Computed values

MACE-MPA-0 (machine-learned potential) gives Zr₂NbSnTe₈ [#10] (remark: doubtful: it relaxed to a cell whose proportions differ from the given one's by over 8%) a formation energy of -0.6 eV per atom.

PET-OMat-S+D3(BJ) (machine-learned potential) predicts that ordered In₁.₅Ga₀.₅O₃ [#146] (biaxially strained by +3% in the (0001) plane) has a volume of 13 Å³ per atom.